First-principles data

Calculations on monoclinic AlNbO4 (+0.75% uniaxial strain parallel to [010]) with r²SCAN yield a strain energy of 0.577 meV atom⁻¹ and a stress along the uniaxial loading direction (positive for tension) of 2.097 GPa.
Calculations on CrAu3 [I4/mmm, tetragonal] with mBEEF (remark: doubtful: it includes the strain energy of another functional's geometry) yield an enthalpy of formation of -0.1 eV atom⁻¹.
Calculations on Co6RhNi [Pmm2] with MGGAC yield a density of electronic states g(E) within roughly 0.2 eV on either side of the Fermi level of 0.781 states/eV per atom, a spin polarisation in the vicinity of the Fermi level of -59.12 % and a largest local magnetic moment (spin contribution) of 1.952 μ_B.
With HSE, we obtain for Ag2PdF3Br [Amm2, orthorhombic] (using the K2PdF3Br cell parameters) a calculated E_gap of 2.3 eV.